Relaxed structures from a DFT study of As on Ga's site at the Ga core of the perfect 60° dislocation in GaAs (F-43m)

They can include metastable forms and reference structures, such as a clean host or a free molecule. Learned potentials proposed many of the starting structures, and made any amorphous part.

Carriers that the clean core traps (288 As and 288 Ga atoms, charge -1, net moment 1 μB), relaxed in r2SCAN:
576
Lattice="18.9511 -19.7375 -0.8986 22.6495 19.7375 0.508 0 0 16.0337" pbc="T T T"
As 24.82 -0.431 -0.23
As 23.016 -3.708 0.009
Ga 18.336 -2.88 -0.003
Ga 25.322 -2.869 0.009
Ga 23.182 -6.171 0.139
As 16.101 -3.754 0.085
As 20.647 -16.859 0.209
Ga 23.026 -16.025 0.206
As 23.19 -13.558 0.235
As 25.607 -10.275 0.229
Ga 20.928 -9.452 0.221
As 20.874 -6.991 0.162
As 27.958 -6.92 0.205
Ga 16.268 -6.194 0.223
As 30.342 -3.434 0.183
Ga 16.124 -16.035 0.267
As 16.277 -13.58 0.327
Ga 25.554 -12.766 0.251
Ga 18.58 -12.74 0.265
As 18.624 -10.285 0.266
Ga 27.953 -9.438 0.27
Ga 30.301 -5.986 0.277
Ga 14.068 -9.481 0.387
As 14.012 -7.059 0.391
Ga 11.646 -3.02 0.417
As 11.14 -0.646 0.381
As 11.785 -10.291 0.513
Ga 32.88 -2.736 0.495
Ga 9.474 -6.37 0.623
As 7.162 -7.049 0.728
As 9.471 -3.987 0.745
As 40.432 -0.435 0.661
As 33.516 -0.317 0.727
Ga 35.921 0.443 0.682
As 36.465 2.868 0.837
Ga 5.17 -2.855 0.878
Ga 1.2 0.443 1.047
Ga 32.134 3.964 1.011
Ga 34.442 7.04 0.963
As 5.708 -0.439 1.073
Ga 8.133 0.331 1.066
As 8.822 2.743 1.137
As 32.129 6.355 1.065
As 29.897 3.114 1.163
Ga 29.814 10.281 1.168
Ga 11.358 3.45 1.268
As 11.316 6.002 1.251
Ga 13.651 6.925 1.331
Ga 27.561 7.08 1.251
As 13.658 9.445 1.278
As 27.521 9.499 1.265
Ga 25.33 13.591 1.344
Ga 25.448 3.742 1.414
As 18.405 6.152 1.41
As 25.313 6.189 1.357
Ga 20.711 6.982 1.407
As 20.669 9.444 1.379
Ga 16.002 10.272 1.351
Ga 22.973 10.282 1.355
As 23.027 12.739 1.383
As 16.064 12.759 1.355
Ga 18.424 13.558 1.399
As 25.503 16.043 1.422
As 14.446 -0.544 1.543
As 16.253 2.835 1.465
As 23.211 2.861 1.507
Ga 18.555 3.686 1.494
As 18.624 16.022 1.458
Ga 20.997 16.866 1.468
As 21.362 -0.44 1.749
Ga 16.675 0.386 1.669
Ga 23.618 0.42 1.732
As 28.274 -0.356 1.774
As 19.52 -3.716 2.023
Ga 21.796 -2.881 1.984
Ga 30.277 0.892 2.048
As 26.606 -3.655 2.057
Ga 14.933 -2.929 2.072
Ga 28.953 -2.764 2.118
Ga 19.538 -16.022 2.221
Ga 22.04 -12.733 2.24
As 22.093 -10.268 2.227
Ga 24.424 -9.452 2.223
As 17.421 -7.014 2.227
As 24.39 -6.977 2.159
Ga 19.699 -6.171 2.158
Ga 26.717 -6.134 2.184
As 17.203 -16.882 2.258
As 19.71 -13.563 2.262
Ga 15.18 -12.731 2.346
As 29.119 -10.317 2.294
Ga 17.483 -9.46 2.276
As 31.477 -6.886 2.311
As 15.199 -10.296 2.376
Ga 12.871 -6.266 2.413
As 12.751 -3.853 2.4
Ga 10.639 -9.522 2.541
Ga 33.855 -6.12 2.455
As 34.02 -3.638 2.505
As 10.614 -7.123 2.599
Ga 36.454 -2.862 2.569
As 36.981 -0.432 2.676
Ga 39.357 0.421 2.675
Ga 6.074 -6.206 2.757
Ga 8.462 -3.094 2.792
Ga 32.571 0.721 2.774
As 6.159 -3.775 2.857
Ga 35.46 3.784 2.862
As 35.539 6.209 2.945
As 2.273 -0.413 3.045
As 33.17 3.08 2.983
As 9.048 -0.727 3.093
Ga 4.649 0.438 3.075
As 5.206 2.865 3.106
Ga 7.653 3.62 3.137
Ga 30.994 7.115 3.093
As 30.964 9.517 3.149
Ga 28.763 3.908 3.182
As 7.761 6.112 3.161
As 28.714 6.317 3.239
Ga 10.14 6.892 3.235
As 12.67 2.705 3.31
Ga 12.488 10.323 3.261
Ga 26.393 10.309 3.284
As 26.425 12.745 3.332
Ga 13.148 0.235 3.426
As 26.599 2.914 3.424
Ga 14.989 3.636 3.427
As 14.879 6.122 3.358
As 21.883 6.16 3.416
Ga 17.206 6.966 3.401
Ga 24.161 7.007 3.365
As 17.18 9.443 3.364
As 24.112 9.457 3.351
Ga 19.508 10.264 3.384
As 19.572 12.729 3.4
Ga 21.9 13.566 3.397
Ga 24.432 16.892 3.442
As 19.766 2.858 3.523
Ga 22.041 3.703 3.496
As 22.098 16.024 3.462
As 17.898 -0.446 3.72
Ga 20.158 0.411 3.713
Ga 27.045 0.495 3.727
As 24.82 -0.431 3.779
As 23.016 -3.708 4.017
Ga 18.336 -2.88 4.006
Ga 25.322 -2.868 4.018
Ga 23.182 -6.171 4.148
As 16.101 -3.754 4.094
As 20.647 -16.859 4.217
Ga 23.026 -16.025 4.214
As 23.19 -13.558 4.243
As 25.607 -10.275 4.238
Ga 20.928 -9.452 4.23
As 20.875 -6.991 4.17
As 27.958 -6.92 4.213
Ga 16.268 -6.194 4.232
As 30.342 -3.434 4.191
Ga 16.124 -16.035 4.276
As 16.277 -13.58 4.335
Ga 25.554 -12.766 4.26
Ga 18.58 -12.74 4.274
As 18.624 -10.285 4.275
Ga 27.954 -9.438 4.279
Ga 30.301 -5.986 4.285
Ga 14.068 -9.481 4.395
As 14.012 -7.059 4.399
Ga 11.646 -3.02 4.426
As 11.14 -0.646 4.389
As 11.785 -10.29 4.521
Ga 32.88 -2.736 4.503
Ga 9.474 -6.369 4.631
As 7.162 -7.049 4.736
As 40.433 -0.435 4.67
As 33.517 -0.317 4.736
Ga 35.922 0.443 4.691
As 9.471 -3.987 4.754
As 36.465 2.868 4.845
Ga 5.169 -2.855 4.887
Ga 32.134 3.966 5.019
Ga 34.442 7.041 4.971
As 5.708 -0.439 5.081
Ga 8.132 0.331 5.074
Ga 1.2 0.443 5.055
As 8.822 2.743 5.145
As 32.129 6.356 5.073
As 29.897 3.116 5.171
Ga 29.814 10.281 5.176
Ga 11.358 3.45 5.276
As 11.316 6.002 5.26
Ga 13.651 6.925 5.339
Ga 27.56 7.08 5.26
As 13.658 9.445 5.286
As 27.521 9.5 5.273
Ga 25.448 3.742 5.422
As 18.405 6.152 5.419
As 25.313 6.188 5.365
Ga 20.711 6.982 5.415
As 20.669 9.444 5.388
Ga 16.002 10.272 5.36
Ga 22.973 10.282 5.363
As 23.027 12.739 5.391
As 16.064 12.76 5.364
Ga 18.424 13.558 5.407
Ga 25.33 13.591 5.352
As 25.503 16.043 5.43
As 16.253 2.835 5.474
As 23.211 2.861 5.515
Ga 18.555 3.686 5.503
As 18.624 16.022 5.466
Ga 20.997 16.866 5.476
As 14.446 -0.544 5.552
Ga 16.675 0.386 5.677
Ga 23.618 0.42 5.741
As 21.362 -0.44 5.758
As 28.273 -0.356 5.782
As 19.52 -3.716 6.032
Ga 21.796 -2.881 5.992
Ga 30.277 0.892 6.048
As 26.606 -3.655 6.066
Ga 14.933 -2.929 6.08
Ga 28.953 -2.764 6.126
Ga 19.538 -16.022 6.23
Ga 22.04 -12.733 6.248
As 22.093 -10.268 6.236
Ga 24.424 -9.452 6.232
As 17.421 -7.014 6.236
As 24.39 -6.977 6.168
Ga 19.699 -6.171 6.166
Ga 26.717 -6.134 6.193
As 17.203 -16.882 6.266
As 19.71 -13.563 6.27
As 29.119 -10.317 6.302
Ga 17.483 -9.46 6.284
As 31.477 -6.886 6.319
Ga 15.18 -12.731 6.354
As 15.199 -10.296 6.384
Ga 12.871 -6.266 6.422
As 12.751 -3.853 6.409
Ga 10.639 -9.522 6.549
Ga 33.855 -6.12 6.464
As 34.02 -3.638 6.513
As 10.614 -7.123 6.608
Ga 36.454 -2.862 6.578
As 36.981 -0.432 6.685
Ga 39.357 0.421 6.683
Ga 6.074 -6.206 6.765
Ga 8.462 -3.093 6.801
Ga 32.57 0.721 6.78
As 6.159 -3.774 6.865
Ga 35.46 3.784 6.87
As 33.169 3.08 6.991
As 35.539 6.208 6.953
As 9.048 -0.726 7.101
As 2.272 -0.413 7.054
Ga 4.649 0.438 7.084
As 5.206 2.865 7.114
Ga 7.653 3.62 7.145
Ga 30.994 7.115 7.102
Ga 28.763 3.909 7.19
As 7.761 6.112 7.17
As 28.714 6.318 7.247
Ga 10.14 6.891 7.243
As 30.964 9.517 7.158
As 12.67 2.705 7.318
Ga 12.488 10.323 7.27
Ga 26.393 10.31 7.293
As 26.425 12.745 7.34
Ga 13.148 0.235 7.435
As 26.599 2.914 7.432
Ga 14.989 3.636 7.435
As 14.879 6.122 7.367
As 21.883 6.16 7.424
Ga 17.206 6.966 7.41
Ga 24.161 7.007 7.374
As 17.18 9.443 7.373
As 24.113 9.457 7.36
Ga 19.508 10.264 7.392
As 19.572 12.729 7.408
Ga 21.9 13.566 7.405
As 19.766 2.858 7.531
Ga 22.041 3.703 7.504
As 22.098 16.024 7.47
Ga 24.432 16.892 7.45
As 17.898 -0.446 7.729
Ga 20.158 0.411 7.722
Ga 27.045 0.496 7.735
As 24.82 -0.431 7.787
As 23.016 -3.708 8.026
Ga 18.336 -2.88 8.014
Ga 25.322 -2.868 8.026
As 16.101 -3.754 8.102
As 20.647 -16.859 8.225
Ga 23.026 -16.025 8.223
As 25.607 -10.275 8.246
Ga 20.928 -9.452 8.238
As 20.874 -6.991 8.178
As 27.958 -6.92 8.222
Ga 16.268 -6.194 8.24
Ga 23.182 -6.171 8.156
As 30.342 -3.434 8.199
Ga 16.124 -16.035 8.284
As 16.277 -13.58 8.344
As 23.19 -13.558 8.252
Ga 25.554 -12.766 8.268
Ga 18.58 -12.74 8.282
As 18.624 -10.285 8.283
Ga 27.954 -9.438 8.287
Ga 30.301 -5.986 8.293
Ga 14.068 -9.481 8.404
As 14.012 -7.059 8.408
Ga 11.646 -3.02 8.434
As 11.14 -0.646 8.397
As 11.785 -10.29 8.53
Ga 32.88 -2.736 8.511
Ga 9.474 -6.369 8.64
As 7.162 -7.048 8.745
As 40.432 -0.435 8.678
As 33.516 -0.316 8.743
Ga 35.921 0.443 8.699
As 9.471 -3.987 8.762
Ga 5.169 -2.855 8.895
As 36.465 2.868 8.853
Ga 32.134 3.965 9.028
Ga 34.442 7.04 8.979
As 5.707 -0.439 9.09
Ga 8.131 0.331 9.083
Ga 1.2 0.443 9.064
As 32.129 6.356 9.082
As 8.822 2.742 9.154
As 29.896 3.115 9.179
Ga 29.814 10.281 9.185
Ga 11.358 3.45 9.285
As 11.316 6.002 9.268
Ga 13.651 6.924 9.348
Ga 27.56 7.08 9.268
As 13.658 9.445 9.294
As 27.521 9.5 9.281
Ga 25.448 3.742 9.431
As 18.405 6.152 9.427
As 25.313 6.189 9.374
Ga 20.711 6.982 9.424
As 20.669 9.444 9.396
Ga 16.002 10.272 9.368
Ga 22.973 10.282 9.372
As 23.027 12.739 9.4
As 16.064 12.76 9.372
Ga 18.424 13.558 9.416
Ga 25.33 13.591 9.361
As 25.503 16.043 9.439
As 16.253 2.835 9.482
As 23.211 2.861 9.524
Ga 18.555 3.686 9.511
As 18.624 16.022 9.475
Ga 20.996 16.866 9.485
As 14.446 -0.544 9.56
Ga 16.675 0.386 9.686
Ga 23.618 0.42 9.749
As 21.362 -0.44 9.766
As 28.274 -0.355 9.791
As 19.52 -3.716 10.04
Ga 21.796 -2.881 10
As 26.606 -3.655 10.074
Ga 14.933 -2.929 10.089
Ga 28.953 -2.764 10.134
Ga 30.277 0.893 10.06
Ga 19.537 -16.022 10.238
As 22.093 -10.268 10.244
Ga 24.424 -9.452 10.24
As 17.421 -7.014 10.244
As 24.39 -6.977 10.176
Ga 19.699 -6.171 10.175
Ga 26.717 -6.134 10.201
As 17.203 -16.882 10.275
As 19.71 -13.563 10.279
Ga 22.04 -12.733 10.257
As 29.119 -10.317 10.31
Ga 17.483 -9.46 10.293
As 31.477 -6.886 10.328
Ga 15.18 -12.731 10.363
As 15.199 -10.296 10.392
Ga 12.871 -6.266 10.43
As 12.751 -3.853 10.418
Ga 33.855 -6.12 10.472
As 34.02 -3.638 10.522
Ga 10.639 -9.522 10.557
As 10.614 -7.123 10.616
Ga 36.454 -2.862 10.586
As 36.981 -0.432 10.693
Ga 39.357 0.421 10.691
Ga 6.074 -6.206 10.774
Ga 8.462 -3.093 10.809
Ga 32.571 0.72 10.788
As 6.159 -3.774 10.874
Ga 35.46 3.784 10.878
As 33.169 3.08 10.999
As 35.539 6.208 10.961
As 9.048 -0.726 11.109
As 2.272 -0.413 11.062
Ga 4.649 0.438 11.092
As 5.206 2.865 11.123
Ga 30.994 7.115 11.11
Ga 7.653 3.62 11.154
Ga 28.762 3.91 11.198
As 7.761 6.112 11.178
As 30.964 9.517 11.166
As 12.669 2.705 11.326
As 28.713 6.318 11.256
Ga 10.14 6.892 11.252
Ga 12.488 10.323 11.278
Ga 26.393 10.309 11.301
As 26.425 12.745 11.349
Ga 13.149 0.235 11.443
As 26.598 2.914 11.441
Ga 14.989 3.636 11.444
As 14.879 6.122 11.375
As 21.882 6.16 11.433
Ga 17.206 6.966 11.418
Ga 24.161 7.007 11.382
As 17.18 9.443 11.381
As 24.112 9.457 11.368
Ga 19.508 10.264 11.4
As 19.572 12.729 11.417
Ga 21.9 13.566 11.414
As 19.766 2.858 11.54
Ga 22.041 3.703 11.512
As 22.098 16.024 11.479
Ga 24.432 16.892 11.459
As 17.898 -0.446 11.737
Ga 20.158 0.411 11.73
Ga 27.045 0.496 11.744
As 24.82 -0.431 11.796
As 23.016 -3.708 12.034
Ga 18.336 -2.88 12.023
Ga 25.322 -2.868 12.035
As 16.101 -3.754 12.111
As 20.647 -16.859 12.234
Ga 23.026 -16.025 12.231
Ga 20.928 -9.452 12.246
As 20.874 -6.991 12.187
As 27.958 -6.92 12.23
Ga 16.268 -6.194 12.248
Ga 23.182 -6.171 12.165
As 30.341 -3.434 12.208
Ga 16.123 -16.035 12.292
As 23.19 -13.558 12.26
Ga 25.554 -12.766 12.277
Ga 18.58 -12.74 12.29
As 18.624 -10.285 12.291
As 25.607 -10.275 12.255
Ga 27.954 -9.438 12.296
Ga 30.301 -5.986 12.302
As 16.277 -13.58 12.352
Ga 14.068 -9.481 12.412
As 14.012 -7.059 12.416
Ga 11.646 -3.02 12.443
As 11.14 -0.646 12.406
As 11.785 -10.291 12.538
Ga 32.88 -2.736 12.52
Ga 9.474 -6.369 12.648
As 40.432 -0.435 12.687
Ga 35.921 0.442 12.708
As 7.162 -7.049 12.753
As 9.471 -3.987 12.771
As 33.515 -0.317 12.752
Ga 5.169 -2.855 12.903
As 36.465 2.867 12.862
Ga 32.134 3.965 13.036
Ga 34.442 7.04 12.988
As 5.708 -0.439 13.098
Ga 8.132 0.331 13.091
Ga 1.2 0.443 13.072
As 32.129 6.356 13.09
As 8.822 2.742 13.162
As 29.896 3.115 13.186
Ga 29.814 10.281 13.193
Ga 11.358 3.45 13.293
As 11.316 6.002 13.276
Ga 27.56 7.08 13.277
As 13.658 9.445 13.303
As 27.521 9.5 13.29
Ga 25.448 3.742 13.44
As 18.405 6.152 13.436
As 25.313 6.188 13.382
Ga 13.651 6.924 13.356
Ga 20.711 6.982 13.432
As 20.669 9.444 13.405
Ga 16.002 10.272 13.376
Ga 22.973 10.282 13.38
As 23.027 12.739 13.408
As 16.064 12.76 13.381
Ga 18.424 13.558 13.424
Ga 25.33 13.591 13.369
As 25.503 16.043 13.447
As 16.253 2.835 13.49
As 23.211 2.861 13.532
Ga 18.555 3.686 13.519
As 18.624 16.022 13.483
Ga 20.996 16.866 13.493
As 14.446 -0.544 13.569
Ga 16.675 0.386 13.694
As 21.362 -0.44 13.775
As 28.274 -0.356 13.799
Ga 23.618 0.42 13.758
As 19.52 -3.716 14.049
Ga 21.796 -2.881 14.009
As 26.606 -3.655 14.082
Ga 14.933 -2.929 14.097
Ga 28.953 -2.765 14.144
Ga 30.277 0.894 14.069
Ga 19.538 -16.022 14.247
Ga 24.424 -9.452 14.249
As 24.39 -6.977 14.185
Ga 19.699 -6.171 14.183
Ga 26.717 -6.133 14.209
As 17.203 -16.882 14.283
As 19.71 -13.563 14.287
Ga 22.04 -12.733 14.265
As 22.093 -10.268 14.253
As 29.119 -10.317 14.319
Ga 17.483 -9.46 14.301
As 17.421 -7.014 14.253
As 31.477 -6.886 14.336
Ga 15.179 -12.731 14.371
As 15.199 -10.296 14.401
Ga 12.871 -6.266 14.438
As 12.751 -3.853 14.426
Ga 33.855 -6.12 14.48
As 34.02 -3.638 14.53
Ga 10.639 -9.522 14.566
As 10.614 -7.124 14.625
Ga 36.454 -2.862 14.594
As 36.981 -0.432 14.702
Ga 39.357 0.421 14.7
Ga 6.074 -6.206 14.782
Ga 8.462 -3.094 14.818
Ga 32.57 0.72 14.799
As 6.159 -3.775 14.882
Ga 35.46 3.784 14.887
As 33.169 3.08 15.007
As 35.538 6.208 14.97
As 9.048 -0.727 15.117
As 2.273 -0.413 15.071
Ga 4.649 0.438 15.101
As 5.206 2.865 15.131
Ga 30.994 7.115 15.119
Ga 7.653 3.62 15.162
Ga 28.763 3.909 15.208
As 7.761 6.112 15.186
As 30.965 9.517 15.174
As 12.67 2.705 15.335
As 28.714 6.316 15.264
Ga 10.14 6.892 15.26
Ga 12.488 10.323 15.287
Ga 26.393 10.309 15.31
As 26.599 2.914 15.449
As 14.879 6.122 15.384
As 21.883 6.16 15.441
Ga 17.206 6.966 15.426
Ga 24.161 7.007 15.391
As 17.18 9.443 15.389
As 24.113 9.457 15.377
Ga 19.508 10.264 15.409
As 19.572 12.729 15.425
As 26.425 12.745 15.357
Ga 21.9 13.566 15.422
Ga 13.148 0.235 15.451
As 19.766 2.858 15.548
Ga 14.989 3.636 15.452
Ga 22.041 3.703 15.521
As 22.098 16.024 15.487
Ga 24.432 16.892 15.467
As 17.898 -0.446 15.746
Ga 20.158 0.411 15.738
Ga 27.045 0.496 15.752
